Relaxed structures from a DFT study of the reaction As-As + HF → As-F + H-As of one molecule with one As-As bond in amorphous As2Se3

They can include metastable forms, forms that only their symmetry keeps from distorting, and reference structures, such as a clean host or a free molecule. Many lattices were held, and may come from another functional. Learned potentials proposed many of the starting structures, and made any amorphous part.

A cell of the film with the gas or its products, at a minimum along the reaction's path (42 As, 1 F, 1 H and 63 Se atoms), relaxed in r2SCAN+rVV10:
107
Lattice="14.635 -0.0197 0.0833 -0.0248 14.6683 -0.4297 0.09 -0.4382 14.8518" pbc="T T T"
Se 5.59 11.867 -0.261
As 10.585 9.625 -0.095
Se 4.098 5.676 0.426
Se 11.915 11.524 0.511
As 3.356 11.523 0.581
Se 2.628 13.819 0.634
Se 13.729 10.024 0.731
Se 7.492 0.364 1.023
As 6.991 10.49 1.183
As 9.184 13.396 1.172
Se 12.754 6.478 1.479
As 10.355 6.631 1.604
As 10.369 1.872 1.751
Se 12.521 2.914 2.104
Se 5.777 3.066 2.075
Se 0.976 7.895 2.065
Se 10.205 8.967 2.225
Se 0.339 0.993 2.53
As 13.302 8.555 2.615
Se 6.829 7.229 2.799
Se 8.067 11.969 2.768
Se 0.573 12.116 2.923
As 1.972 14.109 2.928
Se 10.495 -0.038 3.25
As 7.082 1.369 3.189
Se 5.416 14.356 3.374
Se 2.757 3.059 3.52
Se 10.173 5.62 3.771
As 2.084 9.23 3.764
As 4.84 4.134 4.047
As 7.745 5.413 4.096
Se 14.309 4.765 4.362
As 12.58 3.092 4.487
As 7.553 8.686 4.631
As 13.844 0.949 4.731
Se 3.044 7.227 4.729
Se 12.335 11.987 4.781
As 0.051 11.938 5.257
As 1.546 3.869 5.479
Se 0.437 9.524 5.498
As 4.252 0.779 5.581
Se 5.675 9.865 5.562
Se 5.723 2.734 5.823
Se 10.883 8.799 5.951
Se 7.65 6.774 6.115
Se 0.675 1.798 6.342
Se 9.198 11.981 6.257
Se 8.378 0.715 6.499
As 9.585 2.838 6.515
As 3.892 8.531 6.554
Se 5.22 13.756 6.612
As 11.331 11.018 6.753
As 11.809 0.148 7.025
As 12.383 5.597 7.195
As 9.611 13.99 7.572
Se 5.013 6.741 7.738
As 12.343 7.991 7.691
Se 8.235 4.165 8.04
Se 11.297 2.282 8.093
Se 14.634 5.481 8.142
Se 13.331 14.066 8.276
As 3.492 4.127 8.386
Se 3.809 13.502 8.474
As 6.729 2.419 8.756
As 7.262 8.709 8.782
F 8.898 9.515 8.775
Se 5.725 10.609 8.816
Se 11.032 6.475 8.994
Se 3.065 6.396 9.132
Se 1.938 2.683 9.59
As 14.363 3.602 9.623
H 9.97 12.021 9.658
Se 5.356 4.063 9.928
As 7.364 14.057 9.944
Se 2.311 9.683 10.12
As 11.803 14.095 10.169
As 4.975 0.257 10.469
Se 8.172 1.657 10.515
As 12.605 10.622 10.569
As 8.899 11.4 10.576
As 0.646 8.043 10.893
Se 7.987 6.182 11.142
Se 6.872 8.307 11.106
Se 5.459 11.126 11.111
Se 10.527 9.945 11.589
Se 13.126 12.72 11.62
Se 12.582 1.441 11.668
Se 14.35 4.591 11.858
Se 8.573 13.436 11.94
As 3.766 9.517 12.004
Se 3.712 14.232 11.953
As 2.021 5.077 12.205
Se 13.745 9.361 12.261
Se 10.799 5.143 12.376
As 3.491 1.959 12.645
Se 1.627 7.352 12.98
As 10.619 1.723 13.05
As 8.946 6.405 13.318
Se 2.377 11.029 13.277
As 5.681 4.606 13.413
Se 5.718 2.214 13.544
Se 11.489 3.728 14.115
Se 8.54 10.161 14.133
Se 2.081 2.064 14.582
Se 7.734 4.732 14.645
Se 11.403 0.207 14.746
As 1.977 4.452 14.671

A cell of the film after the reaction (42 As, 1 F, 1 H and 63 Se atoms), relaxed in r2SCAN+rVV10:
107
Lattice="14.635 -0.0197 0.0833 -0.0248 14.6683 -0.4297 0.09 -0.4382 14.8518" pbc="T T T"
Se 5.576 11.906 -0.221
As 10.568 9.638 -0.093
Se 4.111 5.687 0.419
Se 11.908 11.534 0.501
As 3.342 11.484 0.58
Se 2.54 13.754 0.619
Se 13.723 10.038 0.709
Se 7.505 0.38 1.017
As 6.983 10.52 1.205
As 9.192 13.41 1.183
Se 12.756 6.497 1.498
As 10.356 6.65 1.617
As 10.38 1.885 1.751
Se 12.531 2.933 2.101
Se 5.772 3.083 2.071
Se 0.976 7.915 2.067
Se 10.199 8.988 2.232
Se 0.341 0.995 2.537
As 13.305 8.585 2.609
Se 6.829 7.221 2.788
Se 8.073 11.995 2.785
As 1.956 14.085 2.925
Se 0.531 12.112 2.954
As 7.068 1.374 3.184
Se 10.503 -0.02 3.257
Se 5.371 14.38 3.324
Se 2.759 3.067 3.526
Se 10.181 5.646 3.787
As 2.075 9.242 3.777
As 4.842 4.139 4.054
As 7.751 5.412 4.092
Se 14.317 4.777 4.365
As 12.587 3.105 4.483
As 7.546 8.684 4.618
As 13.844 0.959 4.737
Se 3.043 7.234 4.725
Se 12.317 11.986 4.819
As 0.034 11.928 5.292
As 1.55 3.878 5.485
Se 0.425 9.514 5.514
Se 5.673 9.868 5.549
As 4.246 0.776 5.574
Se 5.722 2.722 5.821
Se 10.873 8.79 5.957
Se 7.637 6.773 6.107
Se 0.675 1.809 6.347
Se 9.18 11.974 6.272
Se 8.382 0.71 6.492
As 9.594 2.83 6.51
As 3.894 8.534 6.551
Se 5.226 13.756 6.6
As 11.307 11.004 6.78
As 11.812 0.136 7.027
As 12.39 5.589 7.191
As 9.607 13.986 7.574
Se 5.018 6.743 7.732
As 12.33 7.98 7.698
Se 8.235 4.159 8.024
Se 11.3 2.273 8.095
Se 14.637 5.488 8.149
Se 13.331 14.052 8.281
As 3.5 4.132 8.382
Se 3.817 13.516 8.465
As 6.738 2.41 8.752
As 7.273 8.709 8.772
F 8.911 9.514 8.776
Se 5.734 10.608 8.814
Se 11.02 6.449 8.984
Se 3.075 6.396 9.138
Se 1.947 2.685 9.586
As 14.372 3.603 9.622
H 9.975 12.012 9.665
Se 5.367 4.061 9.918
As 7.377 14.061 9.943
Se 2.304 9.68 10.114
As 11.803 14.086 10.174
As 4.986 0.264 10.468
Se 8.184 1.661 10.517
As 12.593 10.604 10.568
As 8.899 11.397 10.58
As 0.649 8.028 10.887
Se 7.992 6.171 11.128
Se 6.875 8.293 11.091
Se 5.455 11.122 11.108
Se 10.518 9.931 11.595
Se 13.118 12.7 11.621
Se 12.601 1.426 11.672
Se 14.359 4.582 11.863
Se 8.578 13.434 11.941
As 3.771 9.498 11.987
Se 3.733 14.23 11.955
As 2.03 5.069 12.204
Se 13.734 9.334 12.251
Se 10.805 5.127 12.352
As 3.497 1.956 12.649
As 10.635 1.721 13.05
Se 1.635 7.347 12.976
As 8.963 6.399 13.297
Se 2.377 10.996 13.268
As 5.691 4.616 13.402
Se 5.729 2.224 13.529
Se 11.5 3.731 14.105
Se 8.523 10.184 14.147
Se 2.106 2.062 14.599
Se 7.749 4.729 14.629
As 1.991 4.452 14.673
Se 11.413 0.21 14.754

A cell of the film after the gas was taken out (42 As and 63 Se atoms), relaxed in r2SCAN+rVV10:
105
Lattice="14.635 -0.0197 0.0833 -0.0248 14.6683 -0.4297 0.09 -0.4382 14.8518" pbc="T T T"
Se 5.599 11.758 -0.232
As 1.977 4.792 -0.096
As 10.586 9.514 0.077
Se 4.03 5.924 0.541
Se 2.565 13.69 0.515
As 3.359 11.413 0.592
Se 11.938 11.424 0.582
Se 13.758 9.942 0.836
Se 7.509 0.428 1.09
As 7.004 10.457 1.277
As 9.149 13.402 1.274
As 10.372 1.832 1.775
Se 12.728 6.466 1.781
As 10.334 6.566 1.986
Se 12.457 3.028 2.102
Se 6.105 3.409 2.26
Se 1.001 7.861 2.283
Se 0.414 1.089 2.436
Se 10.156 8.959 2.398
As 13.354 8.584 2.808
As 2.012 14.151 2.806
Se 7.994 12.006 2.863
Se 0.621 12.162 2.922
Se 10.505 -0.039 3.331
As 7.129 1.447 3.269
Se 6.889 7.2 3.278
Se 2.863 3.153 3.509
Se 5.301 -0.089 3.613
As 2.196 9.246 3.892
As 4.909 4.231 4.201
Se 10.257 5.742 4.247
Se 14.37 4.759 4.399
As 12.621 3.104 4.492
As 13.869 0.943 4.61
As 7.847 5.537 4.731
Se 12.44 11.972 4.796
As 7.626 8.836 4.931
Se 3.1 7.286 4.978
As 0.154 12.076 5.271
As 4.147 0.868 5.493
As 1.592 3.814 5.497
Se 0.626 9.704 5.659
Se 5.68 10.006 5.675
Se 5.73 2.695 5.906
Se 11.087 8.745 6.084
Se 9.338 11.874 6.241
Se 0.707 1.709 6.262
Se 4.948 13.694 6.444
Se 8.41 0.601 6.566
As 9.674 2.704 6.573
Se 7.818 7.089 6.611
As 3.987 8.632 6.777
As 11.504 11.002 6.798
As 11.959 0.081 7.047
As 12.443 5.538 7.482
As 9.741 13.891 7.558
As 12.679 7.965 7.722
Se 5.19 6.903 7.977
Se 8.415 4.111 8.106
Se 11.343 2.149 8.194
Se 0.108 5.31 8.163
Se 3.476 13.522 8.272
Se 13.408 13.914 8.326
As 3.615 4.234 8.421
As 6.802 2.416 8.776
Se 5.605 10.905 8.901
As 7.581 9.53 9.162
Se 3.156 6.448 9.273
Se 11.408 6.702 9.314
As 7.237 13.862 9.389
Se 2.145 2.651 9.592
As 14.511 3.398 9.715
As 9.25 11.282 9.865
Se 5.464 4.056 9.97
As 4.954 0.208 10.09
Se 1.879 9.63 10.163
As 11.829 13.814 10.176
Se 8.023 1.373 10.571
As 12.571 10.324 10.582
Se 7.701 6.46 11.022
As 0.451 7.796 10.986
Se 4.972 11.285 11.141
Se 6.811 8.644 11.245
Se 10.344 9.778 11.363
Se 8.076 12.768 11.367
Se 13.105 12.421 11.643
Se 12.529 1.183 11.678
As 3.542 9.417 11.865
Se 14.408 4.306 11.992
Se 10.156 4.555 11.977
Se 4.285 -0.181 12.345
As 2.045 4.981 12.296
Se 13.476 9.018 12.366
As 3.984 2.197 12.625
As 10.536 1.363 13.039
As 9.084 6.497 12.962
Se 1.565 7.243 13.045
Se 2.296 10.898 13.326
As 5.594 5.094 13.468
Se 6.125 2.759 13.597
Se 11.107 3.546 13.894
Se 8.584 10.099 14.25
Se 2.59 2.029 14.584
Se 7.537 5.775 14.698
Se 11.477 0.11 14.855

A cell of the film with the gas or its products, at a minimum along the reaction's path (42 As, 1 F, 1 H and 63 Se atoms), relaxed in r2SCAN+rVV10:
107
Lattice="14.1079 -0.1771 -0.0477 -0.1862 14.6482 0.2747 -0.0532 0.2652 14.6009" pbc="T T T"
As 3.07 11.624 0.419
Se 4.724 9.89 0.737
Se 0.121 6.18 0.826
As 9.61 6.353 0.75
As 10.668 12.565 0.911
Se 2.37 6.906 1.008
F 10.197 3.511 1.311
As 4.666 1.751 1.443
Se 2.62 0.421 1.464
Se 8.607 0.669 1.514
As 12.457 0.658 1.574
Se 12.423 11.17 1.768
Se 10.409 8.304 1.881
H 10.654 4.001 2.001
Se 6.306 6.402 1.977
Se 3.89 3.97 2.055
As 0.197 12.912 2.053
Se 8.754 11.536 2.154
Se 5.509 13.311 2.18
Se 1.693 11.008 2.319
Se 13.635 2.444 2.691
As 10.472 1.333 2.987
As 6.955 8.423 3.118
As 7.686 13.611 3.24
As 12.007 7.433 3.506
As 7.573 5.139 3.686
Se 10.938 5.271 3.788
Se 4.785 9.436 3.803
As 1.096 1.248 3.989
As 4.132 13.436 4.177
Se 4.277 1.217 4.416
Se -0.038 13.656 4.359
Se 3.212 6.707 4.567
Se 10.297 14.17 4.799
As 1.935 4.674 4.997
As 6.591 1.684 5.129
Se 7.473 7.115 5.074
Se 13.921 10.256 5.165
Se 6.09 4.063 5.275
Se 10.94 8.679 5.278
As 12.264 4.402 5.684
Se 0.057 6.054 5.759
Se 5.814 12.833 5.787
As 2.104 10.581 6.004
Se 9.504 2.622 6.098
Se 5.18 9.321 6.099
Se 0.153 1.77 6.189
As 12.981 8.595 6.601
As 10.913 0.789 6.771
As 3.822 7.402 6.807
Se 3.001 4.109 7.053
Se 11.148 5.668 7.412
Se 8.668 10.843 7.432
As 11.017 11.546 7.41
Se 6.347 1.276 7.518
As 2.175 1.845 7.479
As 4.572 14.089 7.464
Se 2 8.823 7.639
Se 1.689 12.399 7.577
As 9.798 3.833 8.236
Se 9.115 14.205 8.351
Se 6.53 8.395 8.647
Se 12.131 9.77 8.552
As 8.936 8.792 8.65
As 13.777 3.973 8.958
Se 11.387 2.322 9.139
Se 5.123 12.572 9.266
Se 1.185 6.111 9.479
As 10.66 12.757 9.527
Se 12.759 13.997 9.466
Se 1.181 2.293 9.599
As 2.864 11.705 9.56
Se 6.219 4.413 10.258
Se 3.921 7.321 10.443
Se 9.398 6.161 10.555
Se 1.996 13.694 10.681
Se 6.471 0.721 10.805
As 8.595 1.946 10.845
Se 8.978 9.844 10.842
As 6.181 8.057 10.981
Se 12.845 4.3 11.146
As -0.194 12.738 11.058
As 4.159 5.092 11.372
As 7.551 13.414 11.624
As 0.652 5.91 11.781
Se 5.502 10.209 11.849
Se 13.758 7.915 11.868
As 7.667 5.268 12.001
As 10.083 8.012 12.027
Se 9.52 14.717 12.14
As 13.154 1.165 12.348
Se 8.634 3.25 12.875
Se 1.128 2.403 13.048
Se 13.389 13.493 13.228
As 3.836 9.076 13.266
Se 1.935 10.585 13.266
Se 5.075 5.726 13.533
Se 9.968 11.558 13.546
As 2.582 0.596 13.591
Se 4.521 2.018 13.568
Se 8.365 7.959 13.726
Se 6.584 13.265 13.852
Se 11.472 5.953 13.987
Se 11.727 1.956 14.143
As 12.909 7.906 14.114
As 7.676 11.22 14.454
As 2.97 5.064 14.588

A cell of the film with the gas or its products, at a minimum along the reaction's path (42 As, 1 F, 1 H and 63 Se atoms), relaxed in r2SCAN+rVV10:
107
Lattice="14.1079 -0.1771 -0.0477 -0.1862 14.6482 0.2747 -0.0532 0.2652 14.6009" pbc="T T T"
H 9.402 3.28 0.101
As 3.094 11.653 0.426
Se 4.728 9.897 0.715
F 9.855 3.44 0.947
Se 0.148 6.24 0.945
As 9.737 6.332 0.91
As 10.662 12.555 0.898
Se 2.41 6.935 1.067
Se 2.616 0.425 1.438
As 4.68 1.72 1.408
Se 8.556 0.636 1.456
As 12.415 0.714 1.496
Se 12.436 11.175 1.741
Se 10.548 8.332 1.935
Se 3.9 3.941 2.042
Se 6.352 6.33 1.955
As 0.203 12.924 2.044
Se 8.747 11.515 2.13
Se 5.511 13.286 2.182
Se 1.7 11.021 2.309
Se 13.593 2.445 2.693
As 10.421 1.44 2.86
As 7.026 8.372 3.049
As 7.706 13.594 3.232
As 7.681 5.096 3.633
As 12.127 7.466 3.597
Se 11.186 5.245 3.656
Se 4.881 9.407 3.791
As 1.096 1.258 3.938
As 4.134 13.432 4.171
Se -0.025 13.663 4.345
Se 4.277 1.211 4.4
Se 3.186 6.749 4.573
Se 10.336 14.259 4.656
As 1.879 4.737 5.002
Se 7.628 7.096 4.999
As 6.606 1.68 5.074
Se 6.164 4.067 5.215
Se -0.143 10.445 5.271
Se 11.011 8.634 5.408
As 12.224 4.459 5.712
Se 5.807 12.829 5.796
Se 0.053 6.079 5.944
Se 9.522 2.593 6.014
As 2.163 10.616 6.01
Se 0.17 1.835 6.131
Se 5.277 9.269 6.082
As 10.953 0.798 6.718
As 13.062 8.625 6.713
As 3.856 7.404 6.805
Se 3.092 4.077 6.945
As 2.169 1.877 7.447
Se 10.944 5.706 7.353
Se 6.395 1.309 7.465
As 11.02 11.534 7.476
As 4.598 14.141 7.455
Se 8.678 10.805 7.568
Se 1.743 12.445 7.572
Se 2.106 8.892 7.678
As 9.716 3.785 8.167
Se 9.143 14.216 8.307
Se 6.588 8.274 8.646
Se 12.172 9.807 8.648
As 8.991 8.715 8.694
As 13.683 4.042 8.901
Se 11.364 2.322 9.046
Se 5.155 12.68 9.307
Se 1.065 6.212 9.423
Se 1.123 2.394 9.525
As 10.663 12.796 9.546
Se 12.764 14.024 9.454
As 2.897 11.788 9.579
Se 6.115 4.437 10.26
Se 3.88 7.364 10.411
Se 6.634 0.715 10.728
Se 9.375 5.904 10.704
Se 1.995 13.784 10.655
Se 8.986 9.661 10.928
As 6.161 8.042 10.979
As -0.174 12.781 11.049
As 8.614 2.043 11.145
Se 12.822 4.296 11.136
As 4.04 5.128 11.341
As 0.644 5.897 11.738
As 7.706 13.415 11.66
Se 5.524 10.215 11.818
Se 13.786 7.905 11.926
Se 9.739 0.139 12.102
As 7.464 5.337 12.06
As 10.116 7.816 12.081
As 13.217 1.204 12.273
Se 1.222 2.382 12.962
Se 7.956 3.214 13.186
As 3.821 9.121 13.233
Se 1.954 10.667 13.235
Se 13.384 13.533 13.209
Se 4.574 1.919 13.534
Se 4.949 5.76 13.506
Se 9.966 11.535 13.536
As 2.6 0.544 13.565
Se 8.442 7.844 13.817
Se 6.558 13.212 13.799
Se 11.832 2.084 14.055
Se 11.562 5.917 14.114
As 12.942 7.914 14.171
As 7.668 11.184 14.431
As 2.893 5.078 14.633

A cell of the film with the gas or its products, at a minimum along the reaction's path (42 As, 1 F, 1 H and 63 Se atoms), relaxed in r2SCAN+rVV10:
107
Lattice="14.1079 -0.1771 -0.0477 -0.1862 14.6482 0.2747 -0.0532 0.2652 14.6009" pbc="T T T"
As 3.186 4.942 0.204
As 2.907 11.727 0.35
As 9.897 6.313 0.613
Se 0.209 6.386 0.658
As 12.453 1.105 0.815
As 10.34 12.595 0.765
Se 4.698 10.2 0.869
Se 2.444 7.071 1.109
F 10.833 1.758 1.246
Se 2.597 0.612 1.262
Se 12.262 11.249 1.425
As 4.68 1.844 1.584
Se 10.67 8.326 1.643
As -0.034 13.004 1.84
Se 8.614 11.361 2.051
Se 8.41 0.449 2.235
Se 13.621 2.641 2.2
Se 6.869 6.362 2.223
Se 1.481 11.155 2.243
Se 4.037 4.097 2.259
Se 5.194 13.326 2.27
Se 11.215 5.343 3.379
As 12.181 7.553 3.404
As 7.327 13.117 3.427
As 7.257 8.389 3.473
As 10.362 14.391 3.486
As 0.81 1.318 3.673
H 10.957 1.11 3.76
Se 4.987 9.414 3.853
Se 13.64 13.629 4.049
As 7.839 5.142 4.151
As 3.848 13.55 4.288
Se 4.107 1.313 4.475
Se 3.077 6.835 4.517
As 1.681 4.852 4.749
As 6.468 1.715 5.247
Se 10.9 8.652 5.157
Se 13.811 10.348 5.278
Se 6.044 4.105 5.395
As 12.075 4.52 5.494
Se 7.421 7.114 5.499
Se 9.46 13.597 5.553
Se 13.905 1.779 5.742
Se 13.994 5.975 5.727
Se 5.508 12.912 5.919
Se 9.394 2.436 6.024
As 2.029 10.485 6.035
Se 5.065 9.292 6.173
As 12.848 8.615 6.623
Se 2.766 4.032 6.726
As 3.691 7.349 6.803
As 10.708 0.606 6.902
As 1.901 1.748 6.948
Se 10.687 5.735 7.063
Se 8.561 10.815 7.297
As 10.906 11.479 7.414
Se 6.242 1.376 7.633
Se 1.76 12.323 7.61
Se 1.874 8.731 7.673
As 4.426 14.247 7.656
As 9.723 3.759 8.075
As 8.74 8.767 8.53
Se 11.905 9.639 8.62
As -0.033 4.181 8.676
Se 6.311 8.501 8.749
Se 11.534 2.441 8.83
Se 9.052 14.289 8.838
Se 1.174 2.095 9.174
Se 5.15 12.818 9.446
Se 12.781 13.818 9.367
Se 1.746 5.74 9.454
As 2.983 11.673 9.579
As 10.65 12.663 9.598
Se 6.074 4.594 10.436
Se 9.336 6.069 10.523
Se 12.939 4.405 10.706
Se 8.876 9.772 10.745
Se 2.021 13.574 10.722
Se 3.891 7.634 10.827
Se 6.789 1.12 10.991
As 6.26 8.275 11.108
As -0.2 12.716 11.114
As 8.898 2.278 11.335
As 0.755 5.833 11.639
Se -0.105 8.084 11.591
As 4.159 5.357 11.701
As 10.162 7.972 11.829
As 7.764 13.724 11.85
As 13.669 1.381 11.856
Se 5.587 10.429 11.998
As 7.6 5.482 12.117
Se 9.857 0.317 12.367
Se 1.677 2.551 12.604
Se 13.567 13.805 13.132
Se 8.483 3.595 13.329
Se 1.958 10.471 13.254
As 3.029 0.772 13.438
Se 12.257 2.592 13.391
As 3.972 9.144 13.434
Se 9.696 11.602 13.38
Se 4.898 2.246 13.722
Se 11.704 6.057 13.704
Se 8.593 7.993 13.668
Se 5.237 5.957 13.811
As 13.104 8.049 13.778
Se 6.486 13.402 13.902
As 7.353 11.21 14.283

A cell of the film after the reaction (42 As, 1 F, 1 H and 63 Se atoms), relaxed in r2SCAN+rVV10:
107
Lattice="14.1079 -0.1771 -0.0477 -0.1862 14.6482 0.2747 -0.0532 0.2652 14.6009" pbc="T T T"
As 3.026 11.715 0.314
Se 4.711 10.031 0.736
As 10.472 12.491 0.711
As 9.774 6.214 0.757
Se 0.151 6.33 0.823
As 12.218 1.267 1.141
Se 2.41 7.025 1.065
Se 2.704 0.41 1.33
As 4.693 1.812 1.513
F 10.862 2.378 1.532
Se 12.328 11.131 1.511
As -0.002 12.955 1.835
Se 10.519 8.208 1.85
Se 8.673 11.281 1.923
Se 8.678 0.366 2.036
Se 6.457 6.364 2.003
Se 13.909 2.613 2.101
Se 3.868 4.015 2.119
Se 1.581 11.157 2.207
Se 5.358 13.293 2.192
As 7.065 8.4 3.137
H 10.736 13.246 3.113
As 7.504 13.101 3.279
As 10.66 -0.009 3.426
As 12.117 7.436 3.541
Se 11.162 5.227 3.628
As 0.933 1.29 3.701
As 7.678 5.122 3.76
Se 4.899 9.455 3.817
Se 13.739 13.604 4.054
As 3.997 13.487 4.221
Se 4.183 1.249 4.451
Se 3.094 6.836 4.519
As 1.708 4.849 4.813
As 6.539 1.741 5.148
Se 7.587 7.13 5.109
Se 13.904 10.344 5.2
Se 6.075 4.124 5.271
Se 10.964 8.658 5.304
Se 9.384 13.771 5.645
As 12.132 4.524 5.733
Se 13.988 1.794 5.753
Se -0.05 6.172 5.884
Se 5.649 12.875 5.856
As 2.117 10.594 5.969
Se 9.444 2.563 6.103
Se 5.188 9.272 6.115
Se 2.898 4.035 6.714
As 12.981 8.686 6.666
As 3.742 7.399 6.783
As 10.696 0.693 6.964
As 1.914 1.839 7.094
Se 10.798 5.801 7.306
Se 8.614 10.811 7.433
As 10.946 11.555 7.425
Se 6.349 1.38 7.538
Se 1.786 12.447 7.517
As 4.525 14.253 7.534
Se 1.996 8.882 7.65
As 9.686 3.847 8.206
As 8.917 8.74 8.598
Se 12.066 9.796 8.63
Se 6.514 8.29 8.653
As 13.737 4.092 8.753
Se 9.029 14.31 8.859
Se 11.397 2.468 9.084
Se 1.046 2.312 9.251
Se 1.32 6.077 9.375
Se 5.165 12.83 9.371
Se 12.763 13.943 9.393
As 2.95 11.804 9.529
As 10.673 12.719 9.606
Se 6.16 4.464 10.37
Se 3.925 7.44 10.523
Se 2.007 13.756 10.615
Se 9.359 6.012 10.651
Se 8.935 9.716 10.825
Se 6.697 1.036 10.944
Se 12.896 4.364 10.974
As 6.229 8.127 11.007
As -0.16 12.776 11.038
As 8.771 2.236 11.38
As 4.118 5.2 11.46
As 0.727 5.917 11.668
As 7.715 13.664 11.744
Se 13.83 7.928 11.762
Se 5.541 10.309 11.815
As 13.525 1.307 12.013
As 10.121 7.917 11.998
As 7.54 5.415 12.14
Se 9.767 0.263 12.352
Se 1.507 2.484 12.801
Se 1.954 10.601 13.179
Se 13.516 13.678 13.151
As 3.885 9.144 13.26
Se 9.812 11.54 13.313
Se 8.339 3.51 13.4
As 2.892 0.663 13.466
Se 12.026 2.431 13.535
Se 4.815 2.091 13.65
Se 5.045 5.851 13.616
Se 8.484 7.88 13.784
Se 6.499 13.284 13.823
Se 11.609 5.938 13.927
As 12.952 7.969 13.997
As 7.471 11.137 14.179
As 2.95 5.165 14.67

A cell of the film with the gas or its products, at a minimum along the reaction's path (42 As, 1 F, 1 H and 63 Se atoms), relaxed in r2SCAN+rVV10:
107
Lattice="14.5359 -0.3876 0.4641 -0.3827 14.5631 0.4318 0.491 0.4593 14.5734" pbc="T T T"
Se 4.516 5.941 0.419
As 11.46 2.158 0.508
As 1.62 10.394 0.511
Se 1.284 1.629 0.697
As 2.313 14.23 0.933
As 7.235 1.15 1.2
Se 1.443 8.064 1.204
As 6.461 12.045 1.445
Se 8.71 12.934 1.407
Se 11.337 6.747 1.633
As 5.873 8.538 2.021
Se 5.835 2.912 2.075
As 12.663 8.683 2.318
As 12.889 5.028 2.374
Se 3.048 11.1 2.364
As 9.17 3.773 2.515
Se 1.827 4.851 2.505
Se 10.74 10.177 2.496
Se 7.627 6.963 2.574
Se 5.454 13.954 2.594
As 2.091 2.4 2.816
As 4.155 5.49 2.76
As 12.469 11.909 2.774
Se 8.738 1.449 3.067
Se 6.69 10.456 3.277
Se 11.417 3.394 3.384
Se 4.119 7.797 3.545
Se 11.436 13.817 3.755
As 1.24 10.766 3.929
Se 0.418 12.995 4.447
Se 14.605 1.782 4.56
Se 13.266 8.307 4.624
As 6.913 6.417 4.833
As 0.896 4.058 5.412
As 11.263 7.171 5.363
Se 8.71 4.939 5.465
As 4.89 12.373 5.517
Se 7.934 8.443 5.698
Se 9.224 11.332 5.737
Se 6.781 13.913 5.694
Se 2.668 10.264 5.814
Se 3.102 3.093 5.945
Se 12.362 5.109 6.059
As 12.034 13.855 6.107
Se 10.194 0.19 6.181
Se 3.532 14.206 6.325
Se 1.068 7.042 6.43
As 11.463 11.474 6.57
As 1.248 13.611 6.592
Se 4.506 6.077 7.038
Se 10.493 2.301 7.133
As 7.772 12.452 7.332
Se 5.766 11.088 7.418
Se 11.107 8.113 7.574
Se 8.291 5.444 7.723
As 1.682 11.411 7.664
Se 14.118 9.874 7.829
As 8.704 7.858 7.885
Se 5.407 2.26 8.028
Se 14.356 3.316 7.998
As 13.642 5.627 8.016
As 2.48 6.574 8.29
As 3.187 3.182 8.362
As 5.624 7.396 8.73
Se 1.637 1.31 8.934
Se 3.538 8.708 8.913
Se 11.2 12.054 8.886
As 10.347 1.97 9.542
F 3.119 13.337 9.5
H 2.647 14.171 9.551
Se 7.126 14.379 9.567
Se 11.321 4.176 9.82
As 12.797 10.387 9.758
As 7.799 10.823 10.1
As 6.369 1.683 10.16
Se 5.362 5.517 10.216
Se 8.331 3.117 10.272
Se 0.382 4.556 10.831
Se 14.282 11.93 10.937
As 1.715 9.519 11.035
As 0.996 2.241 11.135
Se 9.793 10.077 11.251
As 7.078 12.894 11.443
Se 8.762 6.544 11.487
Se 6.399 9.419 11.548
As 3.895 0.535 11.748
Se 3.228 2.89 11.745
Se 3.297 11.308 11.667
As 12.561 4.236 11.928
Se 12.483 13.119 11.87
Se 2.656 7.605 12.086
As 6.497 6.141 12.235
Se 9.136 13.76 12.315
Se 12.162 2.02 12.711
As 8.415 8.642 12.661
Se 6.678 3.859 12.956
Se 14.525 9.261 13.296
Se 1.639 14.145 13.452
Se 4.085 10.585 13.717
Se 5.217 0.621 13.767
As 0.9 7.646 13.782
As 12.012 11.802 13.862
As 9.478 12.067 13.972
As 4.976 3.971 14.679
Se 10.089 4.122 14.72
Se 13.792 4.178 14.951
Se 12.806 13.574 15.253
